At the sX-LDA level, Pt2Pd2SiGe (P4mm) (1 + 1 superlattice) shows a density of states within about 0.4 eV of the Fermi energy of 0.154 states/eV per atom.
According to HSE06, PtAuNiGa (#129) (1/1 SL) has a density of states within about 0.4 eV of the Fermi energy of 0.330 states/eV per atom.
At the LDA level, ZrPd2Ga (#194) shows a density of states within about 0.4 eV of the Fermi energy of 0.574 states/eV per atom.
According to r2SCAN, PuSn2 (#191) has a density of states within about 0.4 eV of the Fermi energy of 1.449 states/eV per atom, a spin polarization near the Fermi level of 59.58 % and a maximum local spin moment of 5.610 Bohr magnetons.
According to PBEsol, LaZrScSi (#12) (2/2 SL) has a density of states within about 0.4 eV of the Fermi energy of 1.254 states/eV per atom.
At the r2SCAN level, PdPt2NiGe2 (#156) shows a density of states within about 0.4 eV of the Fermi energy of 0.337 states/eV per atom.
According to HSEsol+SOC, Nb4Se3S3 (#6) (1/1 SL) (remark: doubtful: the cell's symmetry or starting geometry may have kept it from a lower structure) has a density of states within about 0.4 eV of the Fermi energy of 0.341 states/eV per atom.
At the PBEsol level, MnVFeSi (I-4m2) (3 + 3 superlattice) (remark: doubtful) shows a density of states within about 0.4 eV of the Fermi energy of 1.070 states/eV per atom, a spin polarization near the Fermi level of 9.61 % and a maximum local spin moment of 2.070 Bohr magnetons.
According to WC, Pt3Au (Pm-3m) (remark: doubtful) has a density of states within about 0.4 eV of the Fermi energy of 1.169 states/eV per atom.
According to HSE06, ZrNi2SiGe (#107) (1/1 SL) has a density of states within about 0.4 eV of the Fermi energy of 0.390 states/eV per atom.
According to PBEsol, CdHgSeS (P3m1) (3 + 3 superlattice) (remark: doubtful: the k-mesh, or the interpolation on it, may be too coarse) has a density of states within about 0.4 eV of the Fermi energy of 0.349 states/eV per atom.
At the r2SCAN level, VCrB2 (#12) (4/4 SL) shows a density of states within about 0.4 eV of the Fermi energy of 0.494 states/eV per atom.
According to PBEsol, Hf3GeN (#63) has a density of states within about 0.4 eV of the Fermi energy of 0.400 states/eV per atom.
According to PBEsol, V2Ru2CoNiPt2 (#47) (1/1 SL) has a density of states within about 0.4 eV of the Fermi energy of 0.911 states/eV per atom.
At the SCAN level, cubic Laves phase NbCo2 shows a density of states within about 0.4 eV of the Fermi energy of 1.407 states/eV per atom.
According to HSE06, Mn2Co4SiGe (#123) (1/1 SL) has a density of states within about 0.4 eV of the Fermi energy of 0.299 states/eV per atom, a spin polarization near the Fermi level of 14.55 % and a maximum local spin moment of 3.558 Bohr magnetons.